Simulation summary

| compound | space group | system | theory | remark | result |
|---|---|---|---|---|---|
| RbYOS | Pmm2 | - | r2SCAN | - | CBM effective mass 0.48 mₑ |
| ordered InP$_{0.25}$As$_{0.5}$Sb$_{0.25}$ | Cm | - | PBEsol | - | heat of formation -0.14 eV atom⁻¹ |
| Al$_{4}$ZrC$_{4}$ | P$\bar{3}$m1 | under 8 GPa | r2SCAN | - | change in cell volume -3.928 % |
| RuIr2Co | C2/m | +1.6% biaxial strain in the (001) plane | BLYP | - | density of states within about 0.2 eV of the Fermi energy 1.202 states/eV per atom; mean Fermi speed 4.139 10⁵ m/s; spin polarization near E$_{F}$ -9.73 %; highest spin moment of any atom 1.203 Bohr magnetons |
| Bi$_{3}$SbTe$_{6}$ | - | isolated sheet, uniaxial Δa/a$_{0}$ = -1.2%, with a the shortest lattice vector | PBE | - | calculated band gap 0.85 eV |
| Mn$_{2}$FeNi$_{3}$ | Pmmm | - | PBEsol | - | atomic volume 10.6 Å³/atom |
| InBN$_{2}$ | P$\bar{6}$2m | - | rev-vdW-DF2 | doubtful | hole effective mass (harmonic mean over directions) 0.694 mₑ |
| Ru$_{2}$CTe | Pmn2$_{1}$ | - | PET-OMAD-S (machine-learned potential) | without LO-TO splitting | highest-frequency Γ mode without LO–TO splitting 649 cm-1 |
| ordered Ge$_{0.125}$Si$_{0.875}$ | C2/m | biaxially strained by +1.5% in the (010) plane | Tersoff (force field) | - | atomic volume 20.8 Å³/atom |
| ordered NbAs$_{0.5}$P$_{0.5}$ | Pc | - | PBE | - | atomic volume 16.8 Å³/atom |
| Ti$_{2}$RuFeO$_{6}$ | R3 | - | WC | - | atomic volume 10.2 Å³/atom |
| CuO | P4$_{2}$/mmc | biaxially strained by +1% in the (001) plane | revPBE | - | calculated band gap 0.00 eV |